{"compound": "ZnHg3P8", "space_group": "C2/m", "system": "ε_biax = +1.5% in the (100) plane, all other strains zero", "method": "HSE06+D3(BJ)", "computed bandgap [eV]": 0.00}
{"compound": "Y2Co2CIn2", "space_group": "C2/m", "system": "at 10 GPa", "method": "DFT-r2SCAN", "computed bandgap [eV]": 0.00}